[r2SCAN meta-GGA] kesterite Ag2ZnSiSe4: total magnetic moment per atom = 0.00 μ_B/atom
[r2SCAN meta-GGA] Sc3GeN2 in C2/m: total magnetic moment per atom = 0.00 μ_B/atom
[r²SCAN+U] Ca4Ag2O7 in P21/c: total magnetic moment per atom = 0.00 μ_B/atom
[DFT (PBEsol)] RuSn4 in Ccce: total magnetic moment per atom = 0.00 μ_B/atom
[r2SCAN meta-GGA] Pd8GaGe2 in Immm: total magnetic moment per atom = 0.00 μ_B/atom
[HSE06 hybrid DFT] Ag2HgGeTe4 in I-4: total magnetic moment per atom = 0.00 μ_B/atom
[r2SCAN meta-GGA] LuInO3 in Ibca: total magnetic moment per atom = 0.00 μ_B/atom
[DFT (PBEsol)] ordered Zr0.25Ti0.75N in Cmmm: total magnetic moment per atom = 0.00 μ_B/atom
[r²SCAN+U] Na4Cu3FeO8 in R-3m: total magnetic moment per atom = 0.00 μ_B/atom
[HSE06 hybrid DFT] Dy2MgTiO6 in P21/c (remark: 4f moments left out): total magnetic moment per atom = 0.00 μ_B/atom
[r2SCAN meta-GGA] Hf2VIr3 in R-3m: total magnetic moment per atom = 0.00 μ_B/atom
[HSE06 hybrid DFT] Cs2PdAs2 in Cmcm: total magnetic moment per atom = 0.00 μ_B/atom
[r2SCAN meta-GGA] Ni2FeO4 in Fd-3m: total magnetic moment per atom = 0.29 μ_B/atom
[r²SCAN+rVV10] Ni4Pd5 in Immm: total magnetic moment per atom = 0.58 μ_B/atom
[HSE06 hybrid DFT] SrLa2O4 in Fd-3m: total magnetic moment per atom = 0.00 μ_B/atom
[r2SCAN meta-GGA] CdGa2Se3 in C2/m: total magnetic moment per atom = 0.00 μ_B/atom
[r2SCAN meta-GGA] CaInBr3 in Cmcm: total magnetic moment per atom = 0.00 μ_B/atom
[r²SCAN+U+rVV10] Y3VO6 in Ia-3 (remark: the magnetic order is undecided): total magnetic moment per atom = 0.20 μ_B/atom
[r2SCAN meta-GGA] K2NaGaAs2 in Ibam: total magnetic moment per atom = 0.00 μ_B/atom
[rev-vdW-DF2] GeTe2 in P21/c: total magnetic moment per atom = 0.00 μ_B/atom
[r²SCANh] Ba2Bi2O2Te3 in C2/m: total magnetic moment per atom = 0.00 μ_B/atom
[r2SCAN meta-GGA] TiMoNi6 in Pmm2: total magnetic moment per atom = 0.00 μ_B/atom
[r2SCAN meta-GGA] Au3Cd in Pm-3m: total magnetic moment per atom = 0.00 μ_B/atom
[r²SCAN+rVV10] ThHf2N4 in Cmcm: total magnetic moment per atom = 0.00 μ_B/atom
[r2SCAN meta-GGA] K7P in C2/c (remark: the magnetic order is undecided): total magnetic moment per atom = 0.09 μ_B/atom
[r2SCAN meta-GGA] WC-type HfS in P-6m2: total magnetic moment per atom = 0.00 μ_B/atom
[r2SCAN meta-GGA] OsO3 in Fd-3m: total magnetic moment per atom = 0.00 μ_B/atom
[r2SCAN meta-GGA] Cu3Zn in P-6m2: total magnetic moment per atom = 0.00 μ_B/atom
[r2SCAN meta-GGA] monoclinic LaTaO4 in P21/c: total magnetic moment per atom = 0.00 μ_B/atom
[r²SCANh] Ba5Nb2O10 in Cmc21: total magnetic moment per atom = 0.00 μ_B/atom
[r²SCAN+U] melilite-type Ba2MnSi2O7: total magnetic moment per atom = 0.00 μ_B/atom
[r²SCAN+rVV10] cubic La2O3: total magnetic moment per atom = 0.00 μ_B/atom